compound  symmetry  case  theory  result
Ag4Cu5Sn2Sb  Cm  -4.5% biaxial strain in the (001) plane, other dimensions held  DFT (PBEsol)  mean distance to the nearest neighbour 2.646 Å; shortest distance from Sb to its first shell of neighbours 2.625 Å; longest distance from Sb to its first shell of neighbours 2.837 Å
BaMnSO2  P4/mmm  on the lattice of SrMnSO2  DFT-LDA  mean distance to the nearest neighbour 2.146 Å; mean distance from the Ba site to its 12 nearest neighbours 2.883 Å